Cd3HgSSe3 (Amm2) by PBEsol → energy of formation -0.48 eV/atom